PBEsol on HSE06 geometries gives B on Si's site next to N on O's site in alpha-quartz SiO2 (P3221) (charge -1, spin 1/2, about C1 symmetry, nucleus: O with 2 Si at 1.60 to 1.63 Å, 2.73 Å from the atom with the most spin, the lower in isotropic coupling's size of 2 such) an isotropic ¹⁷O hyperfine coupling a of -4.38 MHz, an axial ¹⁷O hyperfine coupling b (A∥ = a + 2b) of -1.29 MHz, a quadrupole coupling eQVzz/h of ¹⁷O of -5.22 MHz and a net spin on the atom (in its Voronoi cell) of 0.007 electrons.